Simulation summary

When Cu on Ga's site next to Si on Ga's site in zinc-blende GaAs (F-43m) (charge -1) is calculated with r²SCAN (remark: such values missed their lab check; one k-point can split like atoms by about 0.3 eV), the initial-state As 3d binding-energy shift from the perfect crystal (one atom 1.3 Å from the defect's centre) is -0.32 eV, the initial-state As 3d binding-energy shift from the perfect crystal (mean over 2 atoms 3.1 Å from the defect's centre, the lower in value of 2 sorts there) is -0.71 eV, the initial-state As 3d binding-energy shift from the perfect crystal (mean over 2 atoms 3.1 Å from the defect's centre, the higher in value of 2 sorts there) is 0.14 eV, the initial-state As 3d binding-energy shift from the perfect crystal (one atom 4.1 Å from the defect's centre) is -0.70 eV and the initial-state As 3d binding-energy shift from the perfect crystal (one atom 4.2 Å from the defect's centre) is 0.18 eV.